{"formula": "tetragonal cupric oxide (CuO)", "sg": "P4₂/mmc", "xc": "PBE+U", "D(E) averaged from about 0.4 eV below to about 0.4 eV above EF [states/eV per atom]": 0.531}
{"formula": "Fe3CoB4", "sg": "Imm2", "xc": "DFT-PBEsol", "D(E) averaged from about 0.4 eV below to about 0.4 eV above EF [states/eV per atom]": 0.650, "spin polarisation near the Fermi level [%]": -45.50, "highest spin magnetic moment among all atomic sites [μ_B]": 1.485}
{"formula": "hexagonal ZrNb₃B₈", "sg": "P6/mmm", "xc": "MS2", "D(E) averaged from about 0.4 eV below to about 0.4 eV above EF [states/eV per atom]": 0.305}
{"formula": "rhombohedral SnSb₂S₂Te₂", "sg": "R-3m", "case": "neutral Sn_Te, 28-atom host supercell", "xc": "DFT-PBEsol", "D(E) averaged from about 0.4 eV below to about 0.4 eV above EF [states/eV per atom]": 0.338}
{"formula": "B₂CTe", "case": "nanosheet", "xc": "DFT (LDA)", "D(E) averaged from about 0.4 eV below to about 0.4 eV above EF [states/eV per atom]": 0.248}
{"formula": "tetragonal LiMg₆MnO₈", "sg": "P4/mmm", "xc": "DFT-r2SCAN", "D(E) averaged from about 0.4 eV below to about 0.4 eV above EF [states/eV per atom]": 0.032, "spin polarisation near the Fermi level [%]": 99.88, "highest spin magnetic moment among all atomic sites [μ_B]": 3.316}
{"formula": "tetragonal ZrTaC₂", "sg": "P4/mmm", "case": "neutral V_Ta, 32-atom host supercell", "xc": "DFT (LDA)", "D(E) averaged from about 0.4 eV below to about 0.4 eV above EF [states/eV per atom]": 0.246}
{"formula": "trigonal NbMoS₂Se₂", "sg": "P3m1", "xc": "GFN1-xTB (tight binding)", "remark": "doubtful: the average over energy may be far from the value at the Fermi level itself, and can even change the other way", "D(E) averaged from about 0.4 eV below to about 0.4 eV above EF [states/eV per atom]": 0.526}
{"formula": "CaCu5-type YCu₅", "sg": "P6/mmm", "case": "neutral V_Cu (8-fold site), 36-atom host supercell", "xc": "DFT-r2SCAN", "D(E) averaged from about 0.4 eV below to about 0.4 eV above EF [states/eV per atom]": 0.486}
{"formula": "rhombohedral ScAlAs₂", "sg": "R-3m", "case": "S_As, 25% S substitution", "xc": "DFT-PBE", "D(E) averaged from about 0.4 eV below to about 0.4 eV above EF [states/eV per atom]": 0.376}
{"formula": "Sn3Ge5", "sg": "R3", "xc": "DFT-PBE", "D(E) averaged from about 0.4 eV below to about 0.4 eV above EF [states/eV per atom]": 0.396}
{"formula": "cubic Ni₃RuSi₈", "sg": "Pm-3m", "xc": "DFT-PBE", "D(E) averaged from about 0.4 eV below to about 0.4 eV above EF [states/eV per atom]": 0.216}
{"formula": "tetragonal SrCo₂As₂", "sg": "I4/mmm", "xc": "DFT-PBE", "D(E) averaged from about 0.4 eV below to about 0.4 eV above EF [states/eV per atom]": 0.734, "spin polarisation near the Fermi level [%]": 15.92, "highest spin magnetic moment among all atomic sites [μ_B]": 0.508}
{"formula": "Hf2SSeTe2", "sg": "Cm", "case": "neutral Te interstitial, 36-atom cell", "xc": "PBE+D3(BJ)", "D(E) averaged from about 0.4 eV below to about 0.4 eV above EF [states/eV per atom]": 0.185}
{"formula": "rutile iridium oxide", "case": "neutral Bᵢ, 24-atom host supercell", "xc": "optB88-vdW", "D(E) averaged from about 0.4 eV below to about 0.4 eV above EF [states/eV per atom]": 0.402}
{"formula": "trigonal Pt₂Ge", "sg": "P31m", "case": "Ga_Ge (site 2 of 2), on 1 of 9 sublattice sites", "xc": "DFT-PBE", "D(E) averaged from about 0.4 eV below to about 0.4 eV above EF [states/eV per atom]": 0.277}